Computed values

β-N4Si3 (P63/m, No. 176), interstitial H adjacent to Si-site C, N↑ − N↓ equivalent to 0 μB at q = -1 and 1 μB at q = -2
functional: DD-r2SCAN
remark: it has rearranged away from the named sites; one charge is never the lowest (negative U)
transition level above valence band (-1/-2): 5.24 eV
transition level below conduction band (-1/-2): 1.71 eV

2H-AlN, Al-site K
functional: r2SCAN with HSE06 band edges + a polaron self-interaction correction
remark: the host's gap may be too narrow
transition level above valence band (-1/-2): 2.56 eV
transition level below conduction band (-1/-2): 3.04 eV